{"compound": "(101) surface of α-cristobalite SiO2 with 4.9 Q³ silanols/nm²", "system": "band of the antisymmetric Si-O stretch of O bonded to two Si (one mode per cell) at the reacting site after the step O-H* + SiMe3(OMe) → O-SiMe2(OMe)* + CH4, A_cell = 1.6 nm²", "method": "rev-vdW-DF2", "remark": "such values missed their lab check in r2SCAN+rVV10; the product may have lower forms", "ω_harm [cm⁻¹]": 1150}